Simulation summary

| compound | space group | system | method | remark | energy of substitution [eV] |
|---|---|---|---|---|---|
| ordered Sn1.5Ge0.5SiN4 | R3m | C_N (next to 2 Si and 2 Sn), 1 in 16 | HSE | - | 3.3 |
| NaInSb | P1 | Te_Sb (8-fold site), 1 in 12 | HSE | doubtful | -0.2 |
| wurtzite-stannite Cu2CdSiS4 | - | Se_S (site 1 of 3), 1 in 16 | MACE-MPA-0 (machine-learned potential) | - | 0.3 |
| Sc5CoZn4 | P4/mmm | Hg_Zn (8-fold site), 1 in 16 | SOGGA | doubtful: it includes the strain energy of another functional's geometry | -0.3 |
| ordered Ga0.2Al0.8P0.2As0.8 | P1 | S_As (site 4 of 4), 1 in 12 | BEEF-vdW | doubtful: it includes the strain energy of another functional's geometry | 0.2 |
| rhombohedral BaBiO3 | R-3 | P substituting for O, 1 in 18 | r2SCAN+D3(BJ) | doubtful: it includes the strain energy of another functional's geometry | 5.1 |
| Mg6Rh2Pt | P-3m1 | Zn_Pt, 1 in 4 | DFT-LDA | doubtful: it includes the strain energy of another functional's geometry | 1.9 |
| MgTiPt6 | P4/mmm | W substituting for Ti, 1 in 4 | WC | doubtful: it includes the strain energy of another functional's geometry | 2.3 |
| B6P5Sb | Cm | S_P (site 4 of 5), 1 in 10 | vdW-DF3-opt2 | doubtful: it includes the strain energy of another functional's geometry | 1.4 |
| RhCo2Ni3Al6 | Amm2 | Pd_Co (site 2 of 2), 1 in 4 | r²SCAN | - | -0.7 |
| RuAl2 | Fddd | Na_Al, 1 in 32 | BEEF-vdW | doubtful: it includes the strain energy of another functional's geometry | 3.8 |
| Sc4PSe2S | P2/m | Te_S, 1 in 4 | optB88-vdW | doubtful: it includes the strain energy of another functional's geometry | 2.5 |
| Ti3C2Si MAX phase | - | Be_Si, 1 in 8 | SCAN+rVV10 | doubtful: it includes the strain energy of another functional's geometry | 1.3 |
| Mn2InTaO6 | R3 | F_O (site 1 of 2), 1 in 24 | GGA-PBEsol | - | 0.9 |
| 1T-niobium disulfide | - | Bi_S, 1 in 18 | DFT-LDA | doubtful: it includes the strain energy of another functional's geometry | 2.0 |
| ordered In0.75Al0.25Sb | Cm | Ge_Sb (site 6 of 8), 1 in 16 | r²SCAN | - | 0.9 |
| TaCoNiSi3 | R3m | Au substituting for Co, 1 in 4 | DFT-LDA | doubtful: it includes the strain energy of another functional's geometry | 2.5 |
| SrPt2B | P3_212 | P_B, 1 in 9 | HSE | - | -1.8 |
| Ga2NAs | Pm | O substituting for N (site 3 of 3), 1 in 6 | DFT-LDA | doubtful: it includes the strain energy of another functional's geometry | -2.4 |
| Hg5ZnS3Se3 | P3m1 | P_S (site 3 of 3), 1 in 9 | r2SCAN+SOC | doubtful: it includes the strain energy of another functional's geometry | 1.5 |
| Hf5Si3 | P-31m | Ba_Hf (15-fold site), 1 in 30 | GGA-PBEsol | - | 3.6 |
| Cu2ZnGeTe4 | I-42m | Ni_Ge, 1 in 4 | GGA-PBEsol | doubtful | 0.4 |
| monoclinic fergusonite lutetium niobate | - | Na_Nb, 1 in 4 | r2SCAN+rVV10 | - | 12.5 |
| Hf4SeS | P-6m2 | P substituting for S, 1 in 4 | HSE | - | 0.3 |